Q: What does r²SCAN give for HfSiC2 in R3m, No. 160?
A: The lowest optical phonon at the zone centre (negative if imaginary) is 140.7 cm⁻¹.

In experiments on unstrained MgSe (rock salt, Fm-3m), the refractive index is 2.44 (at 589 nm). In experiments on unstrained MgSe (rock-salt, Fm-3m), the electronic permittivity is 5.95.
Q: What does r²SCAN give for rock-salt MgSe (uniaxial strain ∥ [110]: +1.5%)?
A: The lowest optical phonon at the zone centre (negative if imaginary) is 169.7 cm⁻¹, the mean electronic relative permittivity is 5.760 and the long-wavelength refractive index (mean over directions) is 2.400.

Task: estimate the PET-OMAD-S (machine-learned potential) result for L12 ScGa3.
Answer: lowest optical phonon at the zone centre (negative if imaginary) 123.8 cm⁻¹

Q: What does Tersoff (force field) give for ordered Ge0.375Si0.625 in Cmm2, No. 35 (at a pressure of 2 GPa)?
A: The lowest optical phonon at the zone centre (negative if imaginary) is 172.8 cm⁻¹.